Br substituting for S in Pt2SSeTe2 [P-3m1] (1 in 6) was studied in rSCAN, where its DOS near E_F (about ±0.4 eV) equals 0.392 states/eV per atom.

C3Cr2NTi2 [R-3m] was studied in hybrid DFT (HSE06), where its DOS near E_F (about ±0.2 eV) equals 0.295 states/eV per atom.

Within hybrid DFT (HSE06), Cs3Rb2AuSb2 [R-3m] is found to have a bulk modulus B_0 of 15 GPa.

Sb-site Pb in CuS4SbSn [Imma] (1-in-4 replacement) was studied in DFT-PBEsol, where its DOS near E_F (about ±0.4 eV) equals 0.282 states/eV per atom.

La5As4S [I4/mmm] was studied in DFT-PBEsol, where its calculated band gap equals 0.00 eV.

Ca4InSb [P4/mmm] was studied in DFT-PBEsol, where its lowest optical phonon frequency at Γ (imaginary shown as negative) equals 81.27 cm^-1.

Within DFT (r2SCAN), a neutral Ge antisite on the Hf site in GeHfNa2Se4 [P2/m] (32-atom supercell) is found to have a mean outward NN displacement Δr around the defect of 0.113 Å and a maximum atomic displacement in the host lattice of 0.151 Å.

HNaSb2Sr3 [Immm] was studied in DFT (r2SCAN), where its calculated direct band gap equals 1.357 eV.

S substituting for Se (site 5 of 5) in Zr4SnSe5Te5 [P3m1] (1 in 20) was studied in DFT (LDA), where its DOS near E_F (about ±0.4 eV) equals 0.287 states/eV per atom.

Within TM, Sn substituting for C (site 6 of 8) in W3Si5C8 [Pm] (1 in 16) (remark: doubtful: it includes the strain energy of another functional's geometry) is found to have a substitution energy of 3.08 eV.

Within DFT-PBEsol, the BaO2Zn(010) surface [Pna21] (7.3 Å thick film) is found to have a surface formation energy of 0.55 J/m^2.

Within hybrid DFT (HSE06), the LiO3U(11-20) surface [R3c] (5.4 Å thick film) is found to have a calculated band gap of 3.26 eV.